DFT results

| Formula | Symmetry | Functional | Mean atomic volume [Å³ per atom] |
|---|---|---|---|
| Be16PbSi15As16P16 | P1 | r2SCANh | 17.9 |